Within harmonic transition-state theory on RPBE//rev-vdW-DF2, CHCHCHCHCHCC(ads) → CCHCHCHCHCC(ads) + H(ads) on the Mo(110) surface is found to have a 200 °C forward rate constant, log10(k/s⁻¹) of 7.9, a 300 °C forward rate constant, log10(k/s⁻¹) of 8.8, a 400 °C forward rate constant, log10(k/s⁻¹) of 9.4 and a 300 °C reverse rate constant per site at unit coverages, log10(k/s⁻¹) of 5.4.
Within harmonic transition-state theory on r2SCAN+rVV10//rev-vdW-DF2, the reaction Ru(PhEt)(chd)* → Ru(cyclo[CH2CHCHCHCHCH])(PhEt)* + H* on Ru(0001) precovered with 1.3 PhEt per nm² (1.59 nm² cell, PhEt: ethylbenzene, chd: 1,3-cyclohexadiene) (remark: the same calculation in rev-vdW-DF2 missed its lab check on clean surfaces' barriers; may be too fast, as any rise to the separated fragments isn't counted) is found to have a 200 °C forward rate constant, log10(k/s⁻¹) of 5.4, a 300 °C forward rate constant, log10(k/s⁻¹) of 6.7 and a 400 °C forward rate constant, log10(k/s⁻¹) of 7.7.